Computed values

compound; space group; method; result
HfV4Mn5; P4/mmm; r2SCAN meta-GGA; theoretical band gap with spin-orbit coupling 0.00 eV
Ca3La2Ru2; C2/m; r2SCAN meta-GGA; "reflectance (450 nm) 47 %; reflectance (550 nm) 50 %; reflectance (633 nm) 54 %; reflectance (650 nm) 55 %"
Li3TbAs2; P-3m1; r2SCAN meta-GGA; "nearest neighbours (Li–As) 2.54 Å; nearest neighbours (Li–Li) 2.63 Å; nearest neighbours (Tb–As) 2.98 Å"
BaSr2; Immm; r2SCAN meta-GGA; nearest neighbours (Ba–Sr) 4.35 Å
Sc4GaN2S; P-6m2; r2SCAN meta-GGA; "quadrupole coupling size (N) 0.078 MHz; highest NQR line (N) 0.058 MHz; field gradient Vzz (S) 3.51 ×10²¹ V/m²; field gradient's asymmetry (S) 0.00; quadrupole coupling size (S) 5.90 MHz; highest NQR line (S) 2.95 MHz"
La2Ir2Zn; C2/c; r2SCAN meta-GGA; resistivity times mean free path along worst axis 44.3 ×10⁻¹⁶ Ω m²
Ba3Pd4Al2; C2/m; r2SCAN meta-GGA; bulk modulus 45 GPa
C2HN3PbS; Pbca; r2SCAN+rVV10; "shear modulus 10.3 GPa; Young's modulus 26.2 GPa; Poisson ratio 0.27; density 4.21 g/cm³; hydrostatic bulk modulus 17.9 GPa; universal anisotropy index 3.8"